With r2SCAN meta-GGA, we obtain for the (210) face of AlInMn2Ti4 in P-4m2 a surface energy per unit area of 2.04 J/m^2.
With r2SCAN+rVV10, we obtain for GaInSe in I4/mmm a cell volume per atom of 24.4 Å^3/atom.
Calculations on TiMnCaN3 in P4/nmm with r2SCAN meta-GGA yield a cell volume per atom of 13.1 Å^3/atom.
With a learned potential, on a structure that the potential relaxed and DFT didn't, we obtain for ZrPt2Se4 in C2/m a MLIP-relaxed volume (no DFT relaxation) of 20.57 Å^3/atom, a ΔEf with both energy and relaxation from an ML potential instead of DFT of -0.589 eV/atom and a MLIP energy above competing phases (MLIP-relaxed structure, no DFT relaxation) of 276 meV per atom.
With r2SCAN+rVV10, we obtain for NbO(SeO3)F in P21/m a crystal density of 4.17 g/cm^3, an energy relative to competing phases of 9 meV per atom and an atomisation energy per atom of 5.20 eV/atom.
Calculations on Pt3TiSb5 in P1 with r2SCAN+rVV10 yield a largest atom-resolved magnetic moment of 0.60 Bohr magnetons, a magnetization of 0.00 T, an absolute value of the spin polarization at EF of 0.00 % and a ferromagnetic stabilization energy relative to the lowest competing magnetic order of -8 meV per magnetic atom.
Calculations on Mn2MoC in Pnma with r2SCAN meta-GGA yield a cell volume per atom of 10.9 Å^3/atom.
With r2SCAN meta-GGA, we obtain for zinc oxide in P63/mmc a ΔHf of -1.44 eV/atom. In the lab, ZnO (zincite, P63mc) shows a formation enthalpy of -348 kJ/mol, or -1.803 eV/atom (298 K).